Calculated properties

At the DFT-PBEsol level, Cl1 Li4 P1 in #166 (under biaxial strain of +2% in the (0001) plane) shows an energy relative to the unstrained cell of 3.020 meV/atom and a mean in-plane stress, positive in tension of 1.429 GPa.